{"formula": "Cl6In2PuTl", "sg": "P2_1/c, No. 14", "xc": "r2SCAN+U", "shortest Pu–Cl bond length [Å]": 2.73, "shortest In–Cl bond length [Å]": 3.03, "shortest Tl–Cl bond length [Å]": 3.19}
{"formula": "Al4MgPd3Y2", "sg": "P-4m2, No. 115", "xc": "r2SCAN meta-GGA", "shortest Pd–Al bond length [Å]": 2.45, "shortest Mg–Al bond length [Å]": 2.67, "shortest Y–Pd bond length [Å]": 3.15}
{"formula": "Ta3NbIn2C2", "sg": "P3m1", "xc": "r2SCAN meta-GGA", "shortest Ta–C bond length [Å]": 2.17, "shortest Nb–C bond length [Å]": 2.19, "shortest Ta–In bond length [Å]": 3.02, "shortest Nb–In bond length [Å]": 3.03}
{"formula": "CrPt12Y3", "sg": "P4/mmm, No. 123", "xc": "r2SCAN meta-GGA", "shortest Cr–Pt bond length [Å]": 2.74, "first-neighbor distance r(Pt–Pt) [Å]": 2.74, "shortest Y–Pt bond length [Å]": 2.87}
{"formula": "Ru4ScZr3", "sg": "R-3m, No. 166", "xc": "r2SCAN meta-GGA", "shortest Zr–Ru bond length [Å]": 2.79, "shortest Sc–Ru bond length [Å]": 2.82}
{"formula": "C17H12MnNO4", "sg": "P-1, No. 2", "xc": "r2SCAN+rVV10", "shortest H–C bond length [Å]": 1.08, "shortest C–O bond length [Å]": 1.15, "shortest N–C bond length [Å]": 1.29, "first-neighbor distance r(C–C) [Å]": 1.38, "shortest Mn–C bond length [Å]": 1.77}
{"formula": "AlGa6Zn", "sg": "Amm2, No. 38", "xc": "r2SCAN meta-GGA", "shortest Zn–Ga bond length [Å]": 2.64, "shortest Ga–Al bond length [Å]": 2.69, "first-neighbor distance r(Ga–Ga) [Å]": 2.69}
{"formula": "BrMoO4Tb", "sg": "P-1, No. 2", "xc": "r2SCAN meta-GGA", "shortest Mo–O bond length [Å]": 1.74, "shortest Tb–O bond length [Å]": 2.28, "shortest Tb–Br bond length [Å]": 2.89}
{"formula": "Mo2Ta", "sg": "Cmcm, No. 63", "xc": "r2SCAN meta-GGA", "first-neighbor distance r(Mo–Mo) [Å]": 2.70, "shortest Ta–Mo bond length [Å]": 2.76}
{"formula": "BaPd3Si2", "sg": "C2/m", "xc": "r2SCAN meta-GGA", "shortest Pd–Si bond length [Å]": 2.35, "shortest Ba–Si bond length [Å]": 3.36}
{"formula": "Rb2BaCr3F12", "sg": "R-3m", "xc": "r2SCAN+U", "shortest Cr–F bond length [Å]": 1.91, "shortest Ba–F bond length [Å]": 2.66, "shortest Rb–F bond length [Å]": 2.73}
{"formula": "Ca2PdSr", "sg": "Pnma, No. 62", "xc": "r2SCAN meta-GGA", "shortest Ca–Pd bond length [Å]": 2.97, "shortest Sr–Pd bond length [Å]": 3.06}
{"formula": "AsNTi2", "sg": "R3m, No. 160", "xc": "r2SCAN meta-GGA", "shortest Ti–N bond length [Å]": 2.10, "shortest Ti–As bond length [Å]": 2.59}
{"formula": "F15Hf3In", "sg": "R-3c, No. 167", "xc": "r2SCAN meta-GGA", "shortest Hf–F bond length [Å]": 2.08, "shortest In–F bond length [Å]": 2.08}
{"formula": "Br8H2NpTl", "sg": "P-1, No. 2", "xc": "r2SCAN+rVV10", "shortest H–Br bond length [Å]": 1.45, "shortest Np–Br bond length [Å]": 2.68, "shortest Tl–Br bond length [Å]": 3.22}
{"formula": "CuTi3Zn2", "sg": "P4/mmm, No. 123", "xc": "r2SCAN meta-GGA", "shortest Ti–Cu bond length [Å]": 2.70, "shortest Ti–Zn bond length [Å]": 2.77}
{"formula": "Ca2SnSbN", "sg": "P4/mmm", "xc": "r2SCAN meta-GGA", "shortest Sn–N bond length [Å]": 2.32, "shortest Ca–N bond length [Å]": 2.46, "shortest Ca–Sb bond length [Å]": 3.38}
{"formula": "Mo2NiPt8", "sg": "C2/m, No. 12", "xc": "r2SCAN meta-GGA", "shortest Mo–Pt bond length [Å]": 2.70, "shortest Ni–Pt bond length [Å]": 2.72}
{"formula": "Am5Ta2O12", "sg": "C2/m", "xc": "r2SCAN meta-GGA", "shortest Ta–O bond length [Å]": 1.95, "shortest Am–O bond length [Å]": 2.35}
{"formula": "MgO10V4", "sg": "Pmm2, No. 25", "xc": "r2SCAN+U", "shortest V–O bond length [Å]": 1.58, "shortest Mg–O bond length [Å]": 2.09}
{"formula": "C17H17N3O4", "sg": "P1, No. 1", "xc": "r2SCAN+rVV10", "first-neighbor distance r(C–C) [Å]": 1.37}
{"formula": "C26H18F8N4O8", "sg": "P-1, No. 2", "xc": "r2SCAN+rVV10", "shortest H–N bond length [Å]": 1.04, "shortest H–O bond length [Å]": 1.05, "shortest C–H bond length [Å]": 1.07, "shortest C–O bond length [Å]": 1.22, "shortest C–F bond length [Å]": 1.33, "shortest C–N bond length [Å]": 1.33}
{"formula": "HS2IO8", "sg": "P21/c", "xc": "r2SCAN+rVV10", "shortest H–O bond length [Å]": 1.01, "shortest S–O bond length [Å]": 1.42, "shortest I–O bond length [Å]": 2.01}
{"formula": "AsBa2Ge3Ru4", "sg": "Amm2, No. 38", "xc": "r2SCAN meta-GGA", "shortest Ru–As bond length [Å]": 2.41, "shortest Ru–Ge bond length [Å]": 2.41, "shortest Ba–Ge bond length [Å]": 3.49}